Al3As2CuSe2(001) surface (P-4m2), outermost layer half a plane of Cu, subsurface Se, from the bulk band edges
functional: DFT-HSE06
EA: 3.42 eV

TiO2(B) (C2/m), (010) surface, ending in TiO2 over TiO2, from the bulk band edges
functional: DFT-HSE06
EA: 3.95 eV
expt.: TiO2 (rutile, P42/mnm): electron affinity 4 eV (single crystal, derived from Au barrier height, assuming effective mass 9 m0, Au Schottky barrier)

CuZn2InSe4 (I-42m), (110) surface, ending in CuInSe2 over Se, from the bulk band edges
functional: DFT-r2SCAN
EA: 4.48 eV

Ba3Bi2O9Te(0001) surface (P-3c1), outermost layer half a plane of Te, subsurface 3 O, from the bulk band edges
functional: DFT-HSE06
EA: 1.44 eV

SeS (P1), (001) surface, ending in half a plane of Se over S, S, Se and Se, from the bulk band edges
functional: DFT-HSE06
EA: 3.38 eV

C3In2N6(01-12) surface (R-3c), outermost layer N, subsurface C, from the bulk band edges
functional: DFT-r2SCAN
EA: 4.13 eV

Ga2SrTe4(011) surface (Cccm), outermost layer 2 Te, subsurface SrGa2, from the bulk band edges
functional: DFT-HSE06
EA: 4.70 eV

α-MnMoO4-type chromium vanadate(010) surface (C2/m), outermost layer 2 O (out of 6 O), subsurface Cr, half a plane of V, 4 O (out of 6 O) and Cr2V2O4, from the bulk band edges
functional: DFT-HSE06
EA: 4.02 eV

BCoF5(001) surface (C2/c), outermost layer half a plane of Co, subsurface F, from the bulk band edges
functional: DFT-HSE06
EA: 3.53 eV

BiScSe3(001) surface (P21/m), outermost layer Se, subsurface Bi, from the bulk band edges
functional: DFT-HSE06
EA: 4.28 eV

VMoO5 (vanadyl molybdate) (P4/n), (201)-oriented surface, outermost layer O, subsurface O (out of VO2), VO (out of VO2) and O, from the bulk band edges
functional: r²SCAN+rVV10
EA: 5.15 eV

AlBaLaO4(011) surface (P212121), outermost layer half a plane of O, subsurface O, from the bulk band edges
functional: DFT-HSE06
EA: -0.39 eV

AlPSe3S (P1), (1-11) surface, ending in half a plane of Se over S, from the bulk band edges
functional: DFT-HSE06
EA: 4.98 eV

C22H34Co2N2O20(100) surface (P-1), outermost layer O (out of CO), subsurface half a plane of H, CO, O, half a plane of H, H, C (out of CO) and C, from the bulk band edges
functional: DFT-HSE06
EA: 3.20 eV

Mg3CdS4 (P-43m), (211) surface, ending in half a plane of Mg2S2 over MgCdS2, from the bulk band edges
functional: DFT-HSE06
EA: 3.33 eV

F2NiS6(010) surface (C2/m), outermost layer F, subsurface 2 S, from the bulk band edges
functional: DFT-HSE06
EA: 4.17 eV